{"compound": "LaSb3O9", "space_group": "Cmcm, No. 63", "system": "(110) surface plane, terminated by half a layer of O over half a layer of Sb, half a layer of O and 2 O, from the bulk band edges", "method": "DFT (r2SCAN)", "ionisation energy [eV]": 7.58}